Calculated properties

NO overlayer on RuAl(110) with both Al and Ru exposed, 1.01 nm² surface supercell | rev-vdW-DF2 (remark: at best metastable in rev-vdW-DF2) | work function at an adsorbate density of 9.9 nm⁻² 5.48 eV | mean Bader partial charge summed over each adsorbate, at 9.9 adsorbates per square nanometer -0.40 e | work function at an adsorbate density of 15.8 nm⁻² 6.49 eV | mean Bader partial charge summed over each adsorbate, at 15.8 adsorbates per square nanometer -0.59 e
WC (P-6m2), free-standing 1.49 nm diameter [10-10] nanowire, 84 atoms per repeat, as W42C42 | PBEsol on rescaled r²SCAN geometries (remark: this method missed its lab check on elements' work functions) | WF 4.40 eV